1. RuO4 adsorbed on a free monolayer of MoS2, coverage 0.72 per nm², intact: HSE06-D3//r²SCAN+rVV10 (remark: not checked against measurements) ΔE_ads (negative means binding) -0.54 eV
2. SiCl2I2 on the Ni/Si-terminated (111) surface of NiSi: rev-vdW-DF2 adsorption zero-point energy difference, adsorbed minus free state 0.01 eV, adsorbate net charge from Bader charge analysis 0.03 e, ΔWF on adsorption, 1.16 nm² per adsorbate -0.33 eV, ω_max of the adsorbate (harmonic) 568 cm^-1
3. isolated neutral Ru–Cd diatomic system, lowest electronic state found, head-on collision, vs. center-of-mass energy: scalar-relativistic ωB97M-V (remark: not checked against measurements) distance of closest approach at 1 eV 2.148 Å, distance of closest approach at 3 eV 1.982 Å, distance of closest approach at 10 eV 1.742 Å, distance of closest approach at 30 eV 1.480 Å, distance of closest approach at 100 eV 1.190 Å, distance of closest approach at 300 eV 0.934 Å
4. Si-O bond breaking by acid hydrolysis (H3O⁺, aqueous) in the Si(OH)3-OSi(OH)F2 cluster model of SiO2, associative attack at 1 molar etchant, with 3 more water molecules included explicitly: r²SCAN-D4/SMD//B3LYP-D4 (remark: this method missed its lab check; probably too high, as the hydronium must stay beside the bond) G_rel of the reactant complex (RC) at 25 °C, with the infinitely separated reactants set to zero 17.4 kJ mol⁻¹, ΔG(INT1, adduct) at 25 °C relative to separated reactants 62.3 kJ mol⁻¹, Gibbs free energy of the second intermediate (adduct) relative to the separated reactants at 25 °C 82.1 kJ mol⁻¹, ΔG_PC relative to isolated reactants (T = 25 °C) 36.0 kJ mol⁻¹